Q: What does DFT (r2SCAN) give for BaIrTe3 in C2/c?
A: The formation energy is -0.98 eV per atom.

Q: What does DFT (r2SCAN) give for Co3Ni2Pd2Cu5 in P4/nmm?
A: The formation energy is -0.04 eV per atom.

Task: estimate the r2SCAN+rVV10 result for Zn3O(Se2)(TeO3) in No. 198.
Answer: formation energy -0.96 eV per atom

Q: What does r2SCAN+rVV10 give for ZnFeAuSe3 in P21?
A: The formation energy is -0.35 eV per atom.

Q: What does r2SCAN+U give for InRhTiO5 in P-1?
A: The formation energy is -2.12 eV per atom.

Q: What does DFT (r2SCAN) give for YMo3N6 in No. 193?
A: The formation energy is -0.66 eV per atom.

Task: estimate the DFT (r2SCAN) result for Ba2MoSnAs4 in No. 62.
Answer: formation energy -0.72 eV per atom

Task: estimate the DFT (r2SCAN) result for Sc4AlN5 in No. 36.
Answer: formation energy -2.03 eV per atom

Q: What does r2SCAN+rVV10 give for LaAl3Te6 in No. 14?
A: The formation energy is -0.86 eV per atom.

Q: What does DFT (r2SCAN) give for Be2GeON2 in No. 5?
A: The formation energy is -1.43 eV per atom.

Q: What does r2SCAN+rVV10 give for BiSnF5 in No. 61?
A: The formation energy is -2.55 eV per atom.

In experiments on AlPO4 (phase not stated), the formation enthalpy is -1733.8 kJ/mol (single crystal, 298 K).
Q: What does SCAN give for aluminium orthophosphate in No. 187?
A: The formation energy is -2.17 eV per atom.